First-principles data

gaseous RuCl2Br (name: bromodichlororuthenium) was studied in ωB97M-V//ωB97X-D3(BJ), where its Ru 4d component of the MO hosting the attached electron after geometry relaxation of the anion equals 84 %, its Ru 5s component of the MO hosting the attached electron after geometry relaxation of the anion equals 11 % and its √⟨r²⟩ of the excess-electron orbital at the anion's equilibrium structure equals 1.2 Å.